Calculated properties

lanthanum platinum phosphide (LaPtP) in P-6m2, #187 | r²SCAN | nearest-neighbour Pt–P distance: 2.44 Å | nearest-neighbour La–P distance: 3.19 Å
holmium manganese gallium silicide (Ho3Mn3Ga2Si) in P-62m, #189 | r²SCAN | nearest-neighbour Mn–Si distance: 2.62 Å | nearest-neighbour Mn–Ga distance: 2.78 Å | nearest-neighbour Ho–Si distance: 2.94 Å
Ti-Fe-Ni-Zn compound TiFeNiZn in F-43m, #216 | r²SCAN | nearest-neighbour Fe–Zn distance: 2.53 Å | nearest-neighbour Ti–Fe distance: 2.53 Å | nearest-neighbour Ti–Ni distance: 2.53 Å
V2O4(SO4) in Pnma | r²SCAN+rVV10 | nearest-neighbour S–O distance: 1.42 Å | nearest-neighbour V–O distance: 1.62 Å
Nb2Cr4Zn3C3 in C2/c | r²SCAN | nearest-neighbour Cr–C distance: 1.95 Å | nearest-neighbour Nb–C distance: 2.18 Å | Zn–Zn nearest-neighbor distance: 2.56 Å
Zn-Ga-Sn compound ZnGaSn2 in P4/mmm, #123 | r²SCAN | nearest-neighbour Ga–Sn distance: 3.09 Å | nearest-neighbour Zn–Sn distance: 3.09 Å
lanthanum rhodium oxide (La4Rh6O19) in I23, #197 | r²SCAN | nearest-neighbour Rh–O distance: 1.95 Å | nearest-neighbour La–O distance: 2.50 Å
V-Ir-In compound VIr3In2 in P4/mmm, #123 | r²SCAN | nearest-neighbour V–Ir distance: 2.62 Å | nearest-neighbour Ir–In distance: 2.81 Å